Computed values

According to r2SCAN meta-GGA, Cl incorporated on the S sublattice (ClS) (next to 1 Nb and 2 Ta) in a sheet of NbTa3S8 (1 in 24) has a substitutional energy of -0.74 eV.